First-principles data

amorphous SiO2 with 4.1 OH/nm², band of the Si-O stretch of OH bonded to Si (the 2nd highest in wavenumber of 3 such; 2 modes per cell) at the reacting site before the step O-H* + O-SiMe2(NMe2)* → (O)2SiMe2* + HNMe2 (earlier: SiMe2(NMe2)2 binds at O-H and loses NMe2 as HNMe2), 1.5 nm² cell
functional: PBEsol
remark: not checked against measurements; one small patch, and a learned potential made the glass; rough, from few k-points
infrared intensity (per cell, summed over both in-plane directions): 330 km/mol

clean (001)-oriented monoclinic HfO2 surface, C atom (bonded to 3 H and N; one of 2 alike) of intact adsorbed SiMe3(NMe2), coverage 0.95 per nm²
functional: HSE06 ΔSCF on r2SCAN+rVV10 geometries
remark: its lab check passed, but had no case like this; the surface is metastable, as it has a lower form; a bond of the surface opens
core-level C 1s binding energy (from the vacuum level of the adsorbate-free surface, calibrated to one measured line): 291.48 eV

hafnium zirconate in Pc, Va_O–Va_O pair, on the O site with 2 Hf + 1 Zr neighbours at a mean 2.11 Å and the O site with 2 Hf + 2 Zr neighbours at a mean 2.19 Å, net spin 1 μB at charge +3 and 0 μB at charge +2, in a metastable form at charge +3
functional: HISS
remark: one charge is never the lowest (negative U); the pair isn't bound at some charges; such values missed their lab check
relaxation energy (charge +3, from the geometry of charge +2): 1.07 eV
Huang Rhys factor (charge +3, from the geometry of charge +2): 30
effective phonon energy (charge +3, along the +3/+2 configuration coordinate): 30 meV
relaxation energy (charge +2, from the geometry of charge +3): 1.04 eV
Huang Rhys factor (charge +2, from the geometry of charge +3): 28
effective phonon energy (charge +2, along the +3/+2 configuration coordinate): 30 meV

Ni2Al3 in P-3m1, La on Ni's site
functional: r2SCAN
remark: not checked against measurements
solution energy (against bulk La and bulk Ni): 3.14 eV

amorphous HfO2/amorphous SiO2 heterostructure, interstitial O (charge 0; 0.7 Å into the amorphous SiO2 from the interface; nearest its centre are O at 0.0 Å, Si at 1.6 Å and Hf at 2.0 Å) in a stack
functional: PBEsol on HSE06 geometries
remark: atoms' shifts narrowly missed their lab check; one small model of the interface; includes a wider rearrangement of the stack; atoms move off their sites
initial-state Si 2p binding-energy shift caused by the defect (one atom 1.6 Å from the defect's centre): -0.09 eV
initial-state Hf 4f binding-energy shift caused by the defect (one atom 2.0 Å from the defect's centre): -0.11 eV
initial-state O 1s binding-energy shift caused by the defect (one atom 2.5 Å from the defect's centre): 2.06 eV
initial-state O 1s binding-energy shift caused by the defect (one atom 2.6 Å from the defect's centre): -0.08 eV
initial-state O 1s binding-energy shift caused by the defect (mean over 2 atoms 2.7 Å from the defect's centre): -0.11 eV
initial-state O 1s binding-energy shift caused by the defect (one atom 2.8 Å from the defect's centre): 0.06 eV

amorphous phase of In-Ga-Zn-O with 2:1:1 cation stoichiometry, O atom (bonded to 3 In and 1 Zn; to 2 In and 1 Zn without the defect; 3.20 Å from the defect) at an O vacancy with one H 2.6 Å away (charge -1; as H on metal; the missing O was bonded to 1 In, 1 Ga and 2 Zn; the metals nearest to the vacant site are Ga at 1.6 Å, In at 1.7 Å, Zn at 2.2 Å, Zn at 2.3 Å and Zn at 3.6 Å)
functional: r2SCAN
remark: not checked against measurements; a learned potential made the glass; metals trap two of the electrons, and in HSE06 such forms are almost never as stable as charge +1; without the cell's charged background, about 0.2 eV higher per unit of positive charge; with the core hole its sign may differ
initial-state O 1s binding-energy shift (relative to its element's mean in the defect-free film): -0.26 eV
initial-state O 1s binding-energy shift (relative to the same atom without the defect): 0.10 eV

amorphous In-Ga oxide (In:Ga = 3:1), O atom (bonded to 4 In; 3.13 Å from the defect) at an O vacancy (charge +2; the missing O was bonded to 3 In and 1 Ga; nearest metals In at 2.1 Å, Ga at 2.4 Å, In at 2.5 Å, In at 2.7 Å and Ga at 3.3 Å)
functional: LAK on r2SCAN geometries
remark: such values missed their lab check; a learned potential made the glass
quadrupole coupling C_Q of ¹⁷O: -2.79 MHz

solid CdF2 in Fm-3m, etch reaction CdF2(s) + 2 HCl(g) → CdCl2(g) + 2 HF(g)
functional: HSE06-D3(BJ)//r2SCAN+rVV10
remark: only r2SCAN+rVV10 has a lab check's verdict
overall reaction energy per atom removed: 1.11 eV

amorphous ternary oxide containing indium and gallium in a mole ratio of 2 to 1, Ga atom (bonded to 4 O; to 5 O without the defect; 3.99 Å from the defect) at an O vacancy holding one H (charge -1; as H on metal; the missing O was bonded to 1 In and 2 Ga; nearest metals Ga at 1.7 Å, Ga at 1.9 Å, In at 1.9 Å, In at 3.2 Å and In at 3.3 Å)
functional: HSE06 on r2SCAN geometries
remark: such values missed their lab check; a learned potential made the glass; it may ionize in a larger cell; metals trap two of the electrons, and in HSE06 such forms are almost never as stable as charge +1
quadrupole coupling C_Q of ⁷¹Ga: -15.9 MHz

oxygen vacancy (V_O) in a-In2O3, 180-atom sample no. 2
functional: HSE06 + transition-state theory with r2SCAN prefactors
remark: a learned potential made the glass; not checked against measurements; corrected for the glass's own relaxation
activation energy of the defect's diffusivity (charge +2, 100 to 400 °C): 1.33 eV
log10 of the diffusivity's Arrhenius prefactor in cm²/s (charge +2, 100 to 400 °C): -0.6

diamond cubic elemental silicon, point defect C_i, net spin 1 μB at charge +1 and 0 μB at charge 0
functional: r2SCAN + one-dimensional multiphonon theory with HSE06 coupling
remark: from an extrapolated curve; other routes probably dominate; such values missed their lab check badly, and real capture can be far faster
direct multiphonon capture cross-section at 300 K (hole capture at charge 0): 6.8e-15 cm²

gas-phase abstraction Ru(cod)(CO)3 + CH3 → Ru(cyclo[CH2CH2CHCHCH2CHCHCH])(CO)3 + CH4, cod: 1,5-cyclooctadiene
functional: ωB97M-V//ωB97X-D3(BJ)
remark: this method missed its lab check on activation energies
activation enthalpy at 298 K (from separated reactants, doublet path): 33.1 kJ/mol

Zn solute atom at the Σ3 (112) symmetric tilt grain boundary about [1-10] in fcc Rh, one solute atom per 0.71 nm²
functional: r2SCAN
remark: only its sign was checked against measurements
Rice-Wang change in the work of separation per solute atom (negative if embrittling) (solute left where the cleavage finds it): -0.45 eV
change in the work of separation per area (solute left where the cleavage finds it): -0.10 J/m²

P-substituted 2H-MoS2 (P63/mmc, 1.56% of S replaced, N_P = 5.8×10²⁰ cm⁻³), bulk layered crystal, periodic array of neutral dopants, at the undoped r2SCAN+rVV10 lattice, no spin-orbit coupling
functional: r2SCAN on r2SCAN+rVV10 geometries
remark: not checked against measurements
dopant scattering potential for holes (rms matrix element times cell volume, between states 0.57 Å⁻¹ apart and 0.48 eV from the band edge): 110 eV Å³

the aqueous cleavage of the Ti-N bond of Ti(OH)3-NH2 (a cluster model of the oxidised surface of a nitride of Ti) by H2O2 (keeping its O-O bond), 3 further explicit waters, etchant at 1 mol/L, a path on which the metal first binds the new group
functional: ωB97M-V/C-PCM//B3LYP-D4
remark: this method missed its lab check; includes the metal's uptake of water; the metal may hold too few waters
Gibbs energy of the reactant complex relative to the separated reactants (25 °C): -16.1 kJ/mol
Gibbs energy of the first intermediate relative to the separated reactants (with the bond whole and a new group other than water on the metal, 25 °C): -16.9 kJ/mol
Gibbs energy of the second transition state relative to the separated reactants (2 H transfers, 25 °C): 13.0 kJ/mol
Gibbs energy of the fourth transition state relative to the separated reactants (Ti-N breaks, 25 °C): -25.7 kJ/mol

the reaction Si2H6* + F* → SiH3SiH2* + HF* on Ir(211) precovered with 12.8 F per nm², 1.09 nm² cell
functional: harmonic transition-state theory on rev-vdW-DF2
remark: this method missed its lab check on clean surfaces' barriers; the layer rearranges into a higher form than its reference, and a lower one may exist; an adsorbed state may be short-lived; an adsorbate has partly split; an earlier saddle may be higher
log10 of the backward rate constant in s⁻¹ (300 °C, per site at unit coverages): -0.9

GaN(0001) with three F for every four top Ga atoms, recoil ejection of F from the surface, kick along the outward normal to the F atom, which has 1 F-Ga bond to the surface and is outermost, 1.05 nm² cell at 0 K
functional: r2SCAN molecular dynamics
remark: not checked against measurements
threshold recoil energy: 5.73 eV
ratio of the threshold recoil energy to the frozen-atom removal energy: 1.03

monoclinic ZrO2 in P21/c, Y on Zr's site next to interstitial H, charge +1, spin 1/2, about C1 symmetry, nucleus: Zr with 7 O at 2.08 to 2.19 Å, 2.08 Å from the atom with the most spin
functional: HSE06
remark: a lower, rearranged state exists; the isotropic part is numerically unsure by about 3 MHz; the isotropic part lacks core polarization
principal ⁹¹Zr hyperfine value (smallest in size): 11.0 MHz
principal ⁹¹Zr hyperfine value (middle in size): 12.8 MHz
principal ⁹¹Zr hyperfine value (largest in size): 14.0 MHz

amorphous InGaZnO4 with 6.9 OH/nm², band of the Mo-Cl stretch of Cl bonded to Mo (mixed with the In-O stretch of OH bonded to Ga and In; one mode per cell) at the reacting site before the step O-H* + O-MoO2Cl* → (O)2MoO2* + HCl (earlier: MoO2Cl2 binds at O-H and loses Cl as HCl), 1.2 nm² cell
functional: r2SCAN+rVV10
remark: one small patch, and a learned potential made the glass
mean length of the stretching bonds: 2.338 Å
Cartesian force constant between the bond's two atoms (along the bond): 10.7 eV/Å²

O interstitial near the amorphous HfO2/amorphous InGaZnO4 interface, 0.7 Å into the amorphous InGaZnO4 from interface 2, bonded to 1 Hf + 1 In + 1 O at charge +1, bonded to 2 Hf + 1 In at charge -2
functional: r2SCAN
remark: one site in one model; the same calculation in HSE06 missed its lab check
effective correlation energy U (charge 0): 1.05 eV

a single Al adatom at a B step (with a triangular microfacet), with W in every second site of its edge, of Al(111)
functional: transition-state theory on r2SCAN+rVV10
remark: this method missed its lab check on barriers; the added element's arrangement is assumed
rate per path of descending the step by a hop (25 °C): 6.4e+10 s⁻¹
rate per path of descending the step by a hop (100 °C): 1.4e+11 s⁻¹

reaction AlH(hfac)* → Al(hfac)* + H* on Cu(111), hfac: hexafluoroacetylacetonate
functional: rev-vdW-DF2
remark: this method missed its lab check
activation barrier from the adsorbed reactant: 0.18 eV

3C-carborundum in F-43m, point defect Pt_Si, net spin 2 μB at charge 0 and 3 μB at charge -1
functional: HISS
remark: the spin is unsure; such values missed their lab check
relaxation energy (charge 0, from the geometry of charge -1): 0.30 eV
Huang Rhys factor (charge 0, from the geometry of charge -1): 4.5
effective phonon energy (charge 0, along the 0/-1 configuration coordinate): 58 meV
relaxation energy (charge -1, from the geometry of charge 0): 0.34 eV
Huang Rhys factor (charge -1, from the geometry of charge 0): 4.9
effective phonon energy (charge -1, along the 0/-1 configuration coordinate): 61 meV

amorphous In-Ga-Zn oxide (In:Ga:Zn = 10:1:1), O atom (neighbours Zn at 2.02 Å (which has 4 O), In at 2.05 Å (5 O), In at 2.12 Å (6 O)), defect-free, quenched sample 6, 1 eV broadening, energy scale calibrated to ZnO's measured peak
functional: r2SCAN with a full core hole
remark: such values missed their lab check; a learned potential made the glass
onset of the O K-edge absorption (where the cross-section reaches 0.25 Mb): 531.22 eV
centroid of the O K-edge absorption (over 528 to 548 eV): 538.40 eV
peak energy of the O K-edge absorption (1st of 3 peaks): 532.9 eV
peak energy of the O K-edge absorption (2nd of 3 peaks): 536.8 eV
peak energy of the O K-edge absorption (3rd of 3 peaks): 540.3 eV

Ge dangling bond back-bonded to three O atoms near the GeO2/Ge(110) interface, 2.0 Å into the amorphous GeO2 from interface 2
functional: HSE06
remark: one site in one model; this method missed its lab check
effective correlation energy U (charge 0): 0.61 eV

water-solvated [Sn(C10H12N2O8)(H2O)2] complex, square antiprismatic, singlet, ligand bound by 2 amine N and 4 carboxyl O; ligand, in any protonation state: ethylenediaminetetraacetate
functional: B3LYP-D4/C-PCM with no outer waters
shortest bond length from Sn to the ligand's carboxyl O: 2.119 Å
longest bond length from Sn to the ligand's carboxyl O: 2.139 Å
bond length from Sn to the ligand's amine N: 2.411 Å
shortest bond length from Sn to water: 2.354 Å
longest bond length from Sn to water: 2.359 Å

initially bare (110) surface of rutile SnO2 after exchanging 2.3 oxygen atoms per square nanometer for 2 fluorine atoms apiece, 1.29 nm² cell
functional: r2SCAN+rVV10
remark: from a provisional projection; sensitive to the slab's thickness
mean F-Sn ICOHP (added F bonded to 2 Sn): -3.71 eV
mean F-Sn bond order ICOBI (added F bonded to 2 Sn): 0.34

amorphous phase of In-Ga-Zn-O with 2:3:1 cation stoichiometry, Ga atom (with a share of the trapped electrons; neighbours O at 1.88, 1.89, 2.12 and 2.14 Å; nearest metal In at 2.71 Å; 1.95 Å from the defect) at an O vacancy (charge 0; the missing O was bonded to 2 In and 2 Ga; nearest metals In at 1.9 Å, Ga at 1.9 Å, Ga at 2.4 Å, In at 2.4 Å and In at 3.6 Å)
functional: r2SCAN
remark: such values missed their lab check; a learned potential made the glass
quadrupole coupling C_Q of ⁷¹Ga: -18.9 MHz
field-gradient asymmetry η: 0.69

Si2H6* → SiH3SiH2* + H* step on Si-terminated t-MoSi2(112) at a (CH3)3CN precoverage of 2.4 nm⁻², 1.65 nm² cell
functional: rev-vdW-DF2
Si-H distance in the transition state (breaking bond): 1.72 Å
magnitude of the transition state's imaginary frequency (rigid slab): 229 cm-1
net Bader charge on the adsorbate in the transition state: -0.36 e
zero-point correction to the forward barrier: -0.08 eV

amorphous In-Zn oxide (In:Zn = 1:5), O atom (bonded to 1 In and 3 Zn; 2.78 Å from the defect) at interstitial H (charge -1; as a hydroxyl; nearest metals Zn at 2.5 Å, Zn at 2.5 Å, Zn at 2.6 Å, Zn at 2.7 Å and In at 2.9 Å)
functional: HSE06 on r2SCAN geometries
remark: such values missed their lab check; a learned potential made the glass; it may ionize in a larger cell; metals trap two of the electrons, and in HSE06 such forms are almost never as stable as charge +1; includes a lasting rearrangement of the glass
quadrupole coupling C_Q of ¹⁷O: 1.82 MHz

reaction MoO2(acac)2* → MoO2(CH3C(O)CC(CH3)O)(acac)* + H* on Mo(110) precovered with 9.1 CO per nm², 1.75 nm² cell, acac: acetylacetonate
functional: harmonic transition-state theory on r2SCAN+rVV10//rev-vdW-DF2
remark: the same calculation in rev-vdW-DF2 missed its lab check on clean surfaces' barriers; may be too fast, as any rise to the separated fragments isn't counted
log10 of the forward rate constant in s⁻¹ (200 °C): 5.6
log10 of the forward rate constant in s⁻¹ (300 °C): 6.8
log10 of the forward rate constant in s⁻¹ (400 °C): 7.7
log10 of the reaction probability per collision from the gas (300 °C, if the layer doesn't block it): 0.0

α-In2Se3-prototype monolayer AlGaSeTe2 (top to bottom Te-Ga-Se-Al-Te), the polar form is the one with its fourfold metal below, in a form with one fourfold metal, as in the polar form, but sheared, on its own relaxed lattice
functional: r2SCAN+rVV10
remark: not checked against measurements; the gap closes away from the polar form, so it's sensitive to the k-mesh; the polar form is unstable
energy relative to the polar form: -19.67 meV per 5-atom cell